{"formula": "CoIrGaAl", "sg": "P4mm", "xc": "DFT-r2SCAN", "interband ε2 (0.5 eV)": 34, "interband ε2 (0.75 eV)": 27, "interband ε2 (1 eV)": 17, "interband ε2 (1.25 eV)": 18, "interband ε2 (1.5 eV)": 19, "interband ε2 (2 eV)": 14}
{"formula": "Li3Y3HfSe8", "sg": "R-3m", "xc": "DFT-r2SCAN", "electron mass (in the ab plane) [m_e]": 0.46, "electron mass (along c) [m_e]": 1.4}
{"formula": "MgAg₃Al₂", "sg": "#123", "xc": "DFT-r2SCAN", "reflectance (450 nm) [%]": 74, "reflectance (550 nm) [%]": 69, "reflectance (633 nm) [%]": 71, "reflectance (650 nm) [%]": 71}
{"formula": "Ra₂BiFeO₆", "sg": "#225", "xc": "r2SCAN+U", "nearest neighbours (Fe–O) [Å]": 2.05, "nearest neighbours (Bi–O) [Å]": 2.14, "nearest neighbours (Ra–O) [Å]": 2.96}
{"formula": "Li3NpPu2Se6", "sg": "C2/m", "xc": "DFT-r2SCAN", "magnetisation [T]": 0.55}
{"formula": "C14H14O2", "sg": "P-1", "xc": "r2SCAN+rVV10", "bulk over shear modulus": 3.09, "longitudinal sound speed [km/s]": 3.50, "transverse sound speed [km/s]": 1.67, "mean sound speed [km/s]": 1.87, "Debye temperature [K]": 273, "minimum lattice thermal conductivity [W/(m K)]": 0.91}
{"formula": "Ir2Ga", "sg": "C2/m", "xc": "DFT-r2SCAN", "remark": "metallic, and in good metals electrons carry most of the heat", "bulk over shear modulus": 2.32, "longitudinal sound speed [km/s]": 4.99, "transverse sound speed [km/s]": 2.61, "mean sound speed [km/s]": 2.92, "Debye temperature [K]": 359, "minimum lattice thermal conductivity [W/(m K)]": 0.97}
{"formula": "hexagonal BaTcO₃", "xc": "r2SCAN shifted to the HSE06 gap", "refractive index at 589 nm (across c)": 2.64, "refractive index at 589 nm (along c)": 2.85}
{"formula": "Na₂AmIO₆", "sg": "#148", "xc": "DFT-r2SCAN", "volume [Å³ per atom]": 13.3}
{"formula": "C₁₂H₃₂CuLi₂O₁₈", "sg": "#1", "xc": "r2SCAN+rVV10 shifted to the HSE06 gap", "onset of direct absorption at 1 per μm [eV]": 4.94, "calculated onset above band gap [eV]": 0.96, "onset of direct absorption at 10 per μm [eV]": 4.99, "direct absorption at 589 nm [per μm]": 0.00, "efficiency of an ideal solar cell 0.5 μm thick by direct absorption [%]": 0.0}
{"formula": "Sr₂Pb₃SnSe₆", "sg": "#12", "xc": "r2SCAN+rVV10", "formation energy [eV per atom]": -1.19}
{"formula": "Ba3Hf2ZrO9", "sg": "P-3m1", "xc": "DFT-r2SCAN", "elastic constant (C11) [GPa]": 306, "elastic constant (C12) [GPa]": 95.3, "elastic constant (C13) [GPa]": 104, "elastic constant (C33) [GPa]": 297, "elastic constant (C44) [GPa]": 114, "elastic constant (C14) [GPa]": -12.7}
{"formula": "Sb(SeO3)F", "sg": "P21/m", "xc": "r2SCAN+rVV10", "density [g/cm³]": 4.56}
{"formula": "Ca₂Ir₄Ge₃As", "sg": "#115", "xc": "DFT-r2SCAN", "mean Bader basin volume (Ca) [Å³]": 13.1, "mean Bader basin volume (Ir) [Å³]": 22.9, "mean Bader basin volume (Ge) [Å³]": 15.2, "mean Bader basin volume (As) [Å³]": 16.8}
{"formula": "Ag₂NiMn₂S₆", "sg": "#12", "xc": "DFT-r2SCAN", "field gradient Vzz (Ag) [×10²¹ V/m²]": -19.8, "field gradient's asymmetry (Ag)": 0.04, "field gradient Vzz (Ni) [×10²¹ V/m²]": -1.30, "field gradient's asymmetry (Ni)": 0.83, "quadrupole coupling size (Ni) [MHz]": 5.08, "highest NQR line (Ni) [MHz]": 2.82}
{"formula": "Nd₂Co(SO₄)₂(TeO₃)₂", "sg": "#2", "xc": "r2SCAN+U", "net moment without 4f moments [μB per formula unit]": 3, "magnetisation without 4f moments [T]": 0.11}